Relaxed structures from a DFT study of the reaction AlMe3 → AlMe2* + Me* (dissociative adsorption) on bare Pd(111)

They can include metastable forms and reference structures, such as a clean host or a free molecule. Learned potentials proposed many of the starting structures, and made any amorphous part.

A slab (AlC3H9Pd64, net moment 22.9 μB), relaxed in r2SCAN+rVV10 with the first 32 atoms held:
77
Lattice="11.0037 0 0 -5.5019 9.5295 0 0 0 25" pbc="T T F"
Pd 0 1.589 6
Pd 2.751 1.589 6
Pd 5.503 1.589 6
Pd 8.254 1.589 6
Pd -1.375 3.971 6
Pd 1.375 3.971 6
Pd 4.127 3.971 6
Pd 6.878 3.971 6
Pd -2.751 6.354 6
Pd 0 6.354 6
Pd 2.751 6.354 6
Pd 5.503 6.354 6
Pd -4.127 8.736 6
Pd -1.376 8.736 6
Pd 1.375 8.736 6
Pd 4.127 8.736 6
Pd 1.375 0.794 8.246
Pd 4.127 0.794 8.246
Pd 6.878 0.794 8.246
Pd 9.629 0.794 8.246
Pd 0 3.177 8.246
Pd 2.751 3.177 8.246
Pd 5.503 3.177 8.246
Pd 8.254 3.177 8.246
Pd -1.375 5.559 8.246
Pd 1.375 5.559 8.246
Pd 4.127 5.559 8.246
Pd 6.878 5.559 8.246
Pd -2.751 7.942 8.246
Pd 0 7.942 8.246
Pd 2.751 7.942 8.246
Pd 5.503 7.942 8.246
Pd 1.38 2.382 10.468
Pd 4.129 2.384 10.469
Pd 6.877 2.382 10.469
Pd 9.631 2.375 10.474
Pd -2.749 4.763 10.467
Pd 0.001 4.763 10.466
Pd 2.754 4.775 10.5
Pd 5.502 4.776 10.501
Pd -1.374 7.144 10.463
Pd 1.397 7.139 10.5
Pd 6.858 7.139 10.502
Pd -5.494 9.526 10.461
Pd -2.751 9.521 10.473
Pd 0.004 9.522 10.473
Pd 2.747 9.526 10.461
Pd 4.127 7.122 10.552
Pd 0.007 1.587 12.731
Pd 2.756 1.571 12.727
Pd 5.505 1.571 12.727
Pd 8.254 1.586 12.731
Pd 1.368 3.935 12.714
Pd 4.13 3.929 12.726
Pd 6.893 3.935 12.713
Pd -1.371 3.96 12.722
Pd -2.723 6.354 12.713
Pd -0.019 6.353 12.712
Pd -4.118 8.744 12.738
Pd -1.372 8.733 12.729
Pd 1.377 8.742 12.734
Pd 4.132 8.789 12.7
Pd 2.709 6.318 12.913
Pd 5.553 6.321 12.911
Al 4.131 7.356 14.633
H 1.737 5.063 14.89
H 6.526 5.075 14.887
C 2.298 6 14.981
C 5.965 6.012 14.984
H 1.64 6.764 15.398
H 6.624 6.775 15.4
H 3.077 5.757 15.722
H 5.19 5.764 15.728
C 4.117 8.375 16.297
H 3.235 9.02 16.336
H 4.995 9.024 16.349
H 4.112 7.743 17.189

A slab (AlC3H9Pd64, net moment 23 μB), relaxed in r2SCAN+rVV10 with the first 32 atoms held:
77
Lattice="11.0037 0 0 -5.5019 9.5295 0 0 0 25" pbc="T T F"
Pd 0 1.589 6
Pd 2.751 1.589 6
Pd 5.503 1.589 6
Pd 8.254 1.589 6
Pd -1.375 3.971 6
Pd 1.375 3.971 6
Pd 4.127 3.971 6
Pd 6.878 3.971 6
Pd -2.751 6.354 6
Pd 0 6.354 6
Pd 2.751 6.354 6
Pd 5.503 6.354 6
Pd -4.127 8.736 6
Pd -1.376 8.736 6
Pd 1.375 8.736 6
Pd 4.127 8.736 6
Pd 1.375 0.794 8.246
Pd 4.127 0.794 8.246
Pd 6.878 0.794 8.246
Pd 9.629 0.794 8.246
Pd 0 3.177 8.246
Pd 2.751 3.177 8.246
Pd 5.503 3.177 8.246
Pd 8.254 3.177 8.246
Pd -1.375 5.559 8.246
Pd 1.375 5.559 8.246
Pd 4.127 5.559 8.246
Pd 6.878 5.559 8.246
Pd -2.751 7.942 8.246
Pd 0 7.942 8.246
Pd 2.751 7.942 8.246
Pd 5.503 7.942 8.246
Pd 2.751 0.003 10.467
Pd 8.256 -0.001 10.472
Pd -1.374 2.381 10.472
Pd 1.375 2.386 10.467
Pd 4.124 2.396 10.494
Pd 6.88 2.381 10.472
Pd 5.487 4.749 10.507
Pd 0.004 4.759 10.468
Pd 2.767 4.772 10.548
Pd 8.247 4.761 10.473
Pd -4.122 7.147 10.453
Pd -1.372 7.143 10.467
Pd 1.388 7.135 10.493
Pd 4.108 7.139 10.508
Pd 0.001 9.527 10.463
Pd 5.499 9.522 10.474
Pd -0.006 1.58 12.727
Pd 2.736 1.556 12.713
Pd 5.516 1.56 12.712
Pd 8.259 1.585 12.73
Pd 1.352 3.95 12.726
Pd -1.38 3.963 12.726
Pd 6.897 3.966 12.739
Pd -0.028 6.347 12.712
Pd -2.75 6.351 12.726
Pd 5.546 6.373 12.704
Pd -4.124 8.729 12.726
Pd -1.38 8.726 12.723
Pd 1.366 8.75 12.712
Pd 4.137 8.746 12.742
Pd 4.133 3.908 12.914
Pd 2.711 6.376 12.913
Al 4.309 5.652 14.647
H 3.576 2.429 14.883
H 1.163 6.649 14.879
C 4.078 3.397 14.989
C 2.25 6.573 14.994
H 5.07 3.232 15.412
H 2.618 7.503 15.432
H 3.455 3.925 15.73
H 2.372 5.755 15.723
H 6.199 5.69 16.348
C 5.216 6.167 16.293
H 5.381 7.248 16.308
H 4.659 5.899 17.195

A slab (AlC3H9Pd64, net moment 22.9 μB), relaxed in r2SCAN+rVV10 with the first 32 atoms held:
77
Lattice="11.0037 0 0 -5.5019 9.5295 0 0 0 25" pbc="T T F"
Pd 0 1.588 6
Pd 2.751 1.588 6
Pd 5.502 1.588 6
Pd 8.254 1.588 6
Pd -1.376 3.971 6
Pd 1.376 3.971 6
Pd 4.127 3.971 6
Pd 6.878 3.971 6
Pd -2.751 6.354 6
Pd 0 6.354 6
Pd 2.751 6.354 6
Pd 5.502 6.354 6
Pd -4.127 8.736 6
Pd -1.376 8.736 6
Pd 1.376 8.736 6
Pd 4.127 8.736 6
Pd 1.376 0.794 8.246
Pd 4.127 0.794 8.246
Pd 6.878 0.794 8.246
Pd 9.629 0.794 8.246
Pd 0 3.177 8.246
Pd 2.751 3.177 8.246
Pd 5.502 3.177 8.246
Pd 8.254 3.177 8.246
Pd -1.376 5.56 8.246
Pd 1.376 5.56 8.246
Pd 4.127 5.56 8.246
Pd 6.878 5.56 8.246
Pd -2.751 7.942 8.246
Pd 0 7.942 8.246
Pd 2.751 7.942 8.246
Pd 5.502 7.942 8.246
Pd 2.761 0.001 10.473
Pd -1.371 2.379 10.468
Pd 1.384 2.387 10.472
Pd 4.132 2.383 10.463
Pd 6.881 2.382 10.466
Pd -2.743 4.766 10.473
Pd 0.008 4.76 10.46
Pd 2.75 4.785 10.501
Pd 5.506 4.764 10.466
Pd -4.125 7.147 10.468
Pd 4.118 7.142 10.501
Pd -1.374 7.152 10.46
Pd -5.501 9.526 10.47
Pd 0.019 9.514 10.5
Pd 2.745 9.521 10.501
Pd 1.4 7.159 10.551
Pd 0.019 1.591 12.726
Pd 2.757 1.585 12.728
Pd 5.494 1.604 12.712
Pd 8.282 1.612 12.713
Pd 4.142 3.944 12.712
Pd -1.369 3.964 12.731
Pd 1.374 3.958 12.736
Pd 6.891 3.971 12.722
Pd -0.042 6.321 12.698
Pd -2.747 6.351 12.731
Pd 5.543 6.356 12.712
Pd -4.108 8.74 12.727
Pd -1.378 8.73 12.734
Pd 4.166 8.751 12.727
Pd 2.806 6.324 12.91
Pd 1.387 8.787 12.913
Al 1.201 7.038 14.632
H 7.48 0.73 14.89
H 4.363 6.044 14.881
C 3.274 6.116 14.984
C 1.454 9.302 14.983
H 2.905 5.185 15.417
H 0.461 9.484 15.398
H 3.142 6.932 15.712
H 2.057 8.754 15.724
H 0.165 5.447 16.323
C 0.307 6.53 16.29
H -0.684 6.987 16.337
H 0.859 6.826 17.186

A slab (AlC3H9Pd64, net moment 22.4 μB), relaxed in r2SCAN+rVV10 with the first 32 atoms held:
77
Lattice="11.0037 0 0 -5.5019 9.5295 0 0 0 25" pbc="T T F"
Pd 0 1.589 6
Pd 2.751 1.589 6
Pd 5.503 1.589 6
Pd 8.254 1.589 6
Pd -1.375 3.971 6
Pd 1.375 3.971 6
Pd 4.127 3.971 6
Pd 6.878 3.971 6
Pd -2.751 6.354 6
Pd 0 6.354 6
Pd 2.751 6.354 6
Pd 5.503 6.354 6
Pd -4.127 8.736 6
Pd -1.376 8.736 6
Pd 1.375 8.736 6
Pd 4.127 8.736 6
Pd 1.375 0.794 8.246
Pd 4.127 0.794 8.246
Pd 6.878 0.794 8.246
Pd 9.629 0.794 8.246
Pd 0 3.177 8.246
Pd 2.751 3.177 8.246
Pd 5.503 3.177 8.246
Pd 8.254 3.177 8.246
Pd -1.375 5.559 8.246
Pd 1.375 5.559 8.246
Pd 4.127 5.559 8.246
Pd 6.878 5.559 8.246
Pd -2.751 7.942 8.246
Pd 0 7.942 8.246
Pd 2.751 7.942 8.246
Pd 5.503 7.942 8.246
Pd 8.264 0.001 10.465
Pd -1.371 2.379 10.469
Pd 1.386 2.39 10.487
Pd 4.129 2.387 10.469
Pd 6.88 2.378 10.474
Pd 0.013 4.748 10.49
Pd -2.745 4.763 10.473
Pd 2.735 4.777 10.548
Pd 5.499 4.76 10.468
Pd -1.367 7.145 10.475
Pd 1.392 7.135 10.513
Pd 4.111 7.135 10.503
Pd 6.878 7.14 10.469
Pd -5.497 9.523 10.471
Pd -2.744 9.525 10.477
Pd -0.002 9.526 10.47
Pd 0.006 1.566 12.718
Pd 2.769 1.565 12.722
Pd 5.507 1.591 12.733
Pd 8.263 1.596 12.732
Pd -1.381 3.961 12.727
Pd 4.134 3.954 12.723
Pd 6.883 3.965 12.724
Pd -2.747 6.347 12.734
Pd -0.03 6.315 12.739
Pd 5.528 6.352 12.714
Pd -4.108 8.723 12.728
Pd -1.356 8.724 12.749
Pd 1.389 8.794 12.722
Pd 4.143 8.75 12.728
Pd 1.364 3.921 12.894
Pd 2.781 6.349 12.944
Al 1.161 7.31 14.568
C 1.227 3.478 14.875
H 0.764 2.501 15.036
H 4.132 5.71 14.95
C 3.233 6.331 15.023
H 2.249 3.483 15.258
H 0.614 4.261 15.327
H 3.531 7.287 15.462
H 2.555 5.796 15.699
C 0.551 7.609 16.392
H -0.363 8.207 16.379
H 0.33 6.669 16.904
H 1.302 8.143 16.981

A slab (AlC3H9Pd64, net moment 22.3 μB), relaxed in r2SCAN+rVV10 with the first 32 atoms held:
77
Lattice="11.0037 0 0 -5.5019 9.5295 0 0 0 25" pbc="T T F"
Pd 0 1.589 6
Pd 2.751 1.589 6
Pd 5.503 1.589 6
Pd 8.254 1.589 6
Pd -1.375 3.971 6
Pd 1.375 3.971 6
Pd 4.127 3.971 6
Pd 6.878 3.971 6
Pd -2.751 6.354 6
Pd 0 6.354 6
Pd 2.751 6.354 6
Pd 5.503 6.354 6
Pd -4.127 8.736 6
Pd -1.376 8.736 6
Pd 1.375 8.736 6
Pd 4.127 8.736 6
Pd 1.375 0.794 8.246
Pd 4.127 0.794 8.246
Pd 6.878 0.794 8.246
Pd 9.629 0.794 8.246
Pd 0 3.177 8.246
Pd 2.751 3.177 8.246
Pd 5.503 3.177 8.246
Pd 8.254 3.177 8.246
Pd -1.375 5.559 8.246
Pd 1.375 5.559 8.246
Pd 4.127 5.559 8.246
Pd 6.878 5.559 8.246
Pd -2.751 7.942 8.246
Pd 0 7.942 8.246
Pd 2.751 7.942 8.246
Pd 5.503 7.942 8.246
Pd 2.75 0.002 10.471
Pd 8.255 0.002 10.47
Pd -1.376 2.381 10.469
Pd 1.38 2.396 10.489
Pd 4.123 2.382 10.465
Pd 6.874 2.387 10.478
Pd 0.007 4.757 10.494
Pd 5.493 4.761 10.478
Pd 8.248 4.763 10.478
Pd -4.122 7.15 10.46
Pd -1.369 7.142 10.472
Pd 1.387 7.138 10.505
Pd 4.108 7.137 10.501
Pd 0.003 9.528 10.469
Pd 5.5 9.527 10.471
Pd 2.73 4.781 10.55
Pd -0.009 1.571 12.717
Pd 2.752 1.572 12.729
Pd 5.496 1.586 12.729
Pd 8.243 1.592 12.727
Pd 4.113 3.926 12.746
Pd -1.398 3.972 12.721
Pd -0.018 6.348 12.724
Pd -2.752 6.357 12.731
Pd 5.544 6.381 12.726
Pd -4.12 8.733 12.73
Pd -1.378 8.734 12.725
Pd 1.363 8.752 12.714
Pd 4.133 8.75 12.73
Pd 6.867 3.971 12.755
Pd 1.343 3.93 12.895
Pd 2.734 6.37 12.938
Al 4.368 5.46 14.579
C 1.031 3.592 14.877
H 1.54 7.269 14.935
H 0.441 2.687 15.042
C 2.507 6.762 15.023
H 2.017 3.481 15.333
H 0.5 4.469 15.255
H 3.203 7.474 15.478
H 2.338 5.911 15.694
H 5.88 4.497 16.367
C 4.949 5.067 16.396
H 4.208 4.479 16.943
H 5.13 5.986 16.959

A slab (AlC3H9Pd64, net moment 22.3 μB), relaxed in r2SCAN+rVV10 with the first 32 atoms held:
77
Lattice="11.0037 0 0 -5.5019 9.5295 0 0 0 25" pbc="T T F"
Pd 0 1.589 6
Pd 2.751 1.589 6
Pd 5.503 1.589 6
Pd 8.254 1.589 6
Pd -1.375 3.971 6
Pd 1.375 3.971 6
Pd 4.127 3.971 6
Pd 6.878 3.971 6
Pd -2.751 6.354 6
Pd 0 6.354 6
Pd 2.751 6.354 6
Pd 5.503 6.354 6
Pd -4.127 8.736 6
Pd -1.376 8.736 6
Pd 1.375 8.736 6
Pd 4.127 8.736 6
Pd 1.375 0.794 8.246
Pd 4.127 0.794 8.246
Pd 6.878 0.794 8.246
Pd 9.629 0.794 8.246
Pd 0 3.177 8.246
Pd 2.751 3.177 8.246
Pd 5.503 3.177 8.246
Pd 8.254 3.177 8.246
Pd -1.375 5.559 8.246
Pd 1.375 5.559 8.246
Pd 4.127 5.559 8.246
Pd 6.878 5.559 8.246
Pd -2.751 7.942 8.246
Pd 0 7.942 8.246
Pd 2.751 7.942 8.246
Pd 5.503 7.942 8.246
Pd 2.75 0.002 10.471
Pd 8.255 0.001 10.47
Pd -1.376 2.381 10.468
Pd 1.38 2.396 10.489
Pd 4.123 2.382 10.466
Pd 6.875 2.386 10.478
Pd 0.008 4.756 10.494
Pd 5.494 4.761 10.479
Pd 8.248 4.763 10.478
Pd -4.122 7.149 10.46
Pd -1.369 7.142 10.471
Pd 1.388 7.138 10.504
Pd 4.108 7.137 10.502
Pd 0.003 9.528 10.469
Pd 5.5 9.526 10.471
Pd 2.731 4.781 10.551
Pd -0.008 1.57 12.717
Pd 2.753 1.571 12.729
Pd 5.496 1.586 12.73
Pd 8.244 1.592 12.726
Pd 4.114 3.925 12.748
Pd -1.397 3.972 12.72
Pd -0.018 6.347 12.723
Pd -2.752 6.356 12.731
Pd 5.545 6.381 12.726
Pd -4.119 8.733 12.73
Pd -1.378 8.734 12.725
Pd 4.133 8.749 12.73
Pd 1.364 8.751 12.713
Pd 6.868 3.97 12.756
Pd 1.344 3.929 12.895
Pd 2.733 6.368 12.941
Al 4.372 5.462 14.578
C 1.021 3.589 14.875
H 1.48 7.206 14.934
H 0.441 2.677 15.038
C 2.473 6.752 15.019
H 0.479 4.46 15.25
H 2.007 3.489 15.335
H 3.138 7.5 15.462
H 2.353 5.899 15.698
H 5.918 4.618 16.403
C 4.931 5.087 16.404
H 4.235 4.403 16.899
H 4.986 6.001 17.001

A slab (AlC3H9Pd64, net moment 22.4 μB), relaxed in r2SCAN+rVV10 with the first 32 atoms held:
77
Lattice="11.0037 0 0 -5.5019 9.5295 0 0 0 25" pbc="T T F"
Pd 0 1.588 6
Pd 2.751 1.588 6
Pd 5.502 1.588 6
Pd 8.254 1.588 6
Pd -1.376 3.971 6
Pd 1.376 3.971 6
Pd 4.127 3.971 6
Pd 6.878 3.971 6
Pd -2.751 6.354 6
Pd 0 6.354 6
Pd 2.751 6.354 6
Pd 5.502 6.354 6
Pd -4.127 8.736 6
Pd -1.376 8.736 6
Pd 1.376 8.736 6
Pd 4.127 8.736 6
Pd 1.376 0.794 8.246
Pd 4.127 0.794 8.246
Pd 6.878 0.794 8.246
Pd 9.629 0.794 8.246
Pd 0 3.177 8.246
Pd 2.751 3.177 8.246
Pd 5.502 3.177 8.246
Pd 8.254 3.177 8.246
Pd -1.376 5.56 8.246
Pd 1.376 5.56 8.246
Pd 4.127 5.56 8.246
Pd 6.878 5.56 8.246
Pd -2.751 7.942 8.246
Pd 0 7.942 8.246
Pd 2.751 7.942 8.246
Pd 5.502 7.942 8.246
Pd 8.266 0.001 10.464
Pd -1.37 2.379 10.469
Pd 1.387 2.39 10.486
Pd 4.131 2.388 10.469
Pd 6.881 2.379 10.474
Pd 0.014 4.748 10.49
Pd -2.744 4.763 10.473
Pd 2.735 4.777 10.548
Pd 5.499 4.761 10.468
Pd -1.366 7.145 10.474
Pd 1.391 7.136 10.512
Pd 4.111 7.135 10.503
Pd 6.879 7.14 10.469
Pd -5.495 9.522 10.471
Pd -2.743 9.525 10.477
Pd -0.002 9.527 10.469
Pd 0.008 1.567 12.717
Pd 2.771 1.565 12.722
Pd 5.509 1.592 12.734
Pd 8.265 1.597 12.732
Pd -1.379 3.962 12.727
Pd 4.136 3.956 12.723
Pd 6.884 3.967 12.724
Pd -2.744 6.348 12.734
Pd -0.029 6.315 12.739
Pd 5.529 6.352 12.715
Pd -4.106 8.723 12.729
Pd -1.353 8.724 12.747
Pd 1.391 8.796 12.718
Pd 4.145 8.751 12.727
Pd 1.366 3.921 12.893
Pd 2.78 6.351 12.942
Al 1.162 7.316 14.567
C 1.238 3.474 14.874
H 0.791 2.49 15.034
H 4.109 5.723 14.951
C 3.208 6.34 15.032
H 2.261 3.494 15.256
H 0.614 4.247 15.327
H 3.505 7.292 15.48
H 2.534 5.796 15.705
H -0.407 8.207 16.342
C 0.522 7.635 16.379
H 0.321 6.698 16.905
H 1.249 8.201 16.966
